First-principles data

Compound, Symmetry, Case, Method, ⟨ε⊥⟩ [%]
AlB2-type ZrB2, -, -1% uniaxial strain along [1-100], DFT-r2SCAN, 0.149
rhombohedral Y5C, R-3m, +1.2% uniaxial strain along [1-100], DFT-r2SCAN, -0.282
Nb2MoSe4Te2, P3m1, -1.5% uniaxial strain along [1-100], r²SCAN+rVV10, 0.332
Mg6MnAs2, P-62m, -0.75% uniaxial strain along [0001], DFT-PBEsol, 0.222
tetragonal Sn2CuPd9, P4/mmm, +1% uniaxial strain along [110], DFT-r2SCAN, -0.397
tetragonal Bi5InBa2, I4mm, -1.2% uniaxial strain along [110], DFT-PBEsol, 0.509
CsSn2Br5, I4/mcm, +1.5% uniaxial strain along [110], DFT-r2SCAN, -0.342
rhombohedral Bi3Se4, R-3m, -2% uniaxial strain along [0001], r²SCAN+D3(BJ), 0.452
W6PtRh, P4/mmm, -2% uniaxial strain along [001], DFT-r2SCAN, 0.896
Y6IrO12, R-3, +3% uniaxial strain along [0001], DFT-r2SCAN, -0.785
4H-Ge, -, +3% uniaxial strain along [0001], DFT-r2SCAN, -0.306
MoFeIr2, P4/mmm, +2.4% uniaxial strain along [001], DFT-r2SCAN, -0.648
trigonal W2C, P-31m, -0.8% uniaxial strain along [0001], DFT-r2SCAN, 0.293
rhombohedral Ga5InB2P8, R3m, -0.8% uniaxial strain along [0001], DFT-r2SCAN, 0.169
tetragonal AlGa3In4As8, P-4m2, +3% uniaxial strain along [110], DFT-HSE06, -0.987
tetragonal Al3Fe4Mn, P4/mmm, +2% uniaxial strain along [001], DFT-PBEsol, -0.635
tetragonal Hg2PoTe, P4/mmm, +3% uniaxial strain along [110], DFT-r2SCAN, -0.753
rhombohedral Zn2GeO4, R-3, -1% uniaxial strain along [0001], DFT-HSE06, 0.327
trigonal Sn2GaAlBa2H2, P3m1, +1.5% uniaxial strain along [0001], DFT-r2SCAN, -0.221
tetragonal Ce2AsCl2I, P4mm, +3% uniaxial strain along [001], DFT-PBEsol, -0.801
trigonal Bi2SbTe3, P-3m1, -1.5% uniaxial strain along [0001], r²SCAN+D3(BJ), 0.354
trigonal Sn3TiS8, P3m1, -2% uniaxial strain along [1-100], r²SCAN+D3(BJ), 0.455
tetragonal AlCu3Ag4, I4/mmm, +3.6% uniaxial strain along [001], DFT-r2SCAN, -1.428
hexagonal W3NbSe6Te2, P-6m2, +0.8% uniaxial strain along [1-100], r²SCAN+D3(BJ), -0.264